Computed values

compound; case; functional; remark; highest harmonic vibrational frequency of the defect atoms (host fixed) [1/cm]; q_Bader of that O [e]
O interstitial in amorphous InGaZnO4 (cooling rate 270 K/ps); charge -2, as an oxide ion, with O bonded to Zn at 2.02 Å, In at 2.12 Å, Zn at 2.13 Å, In at 2.19 Å; r²SCAN; a learned potential made the glass; 546; -1.29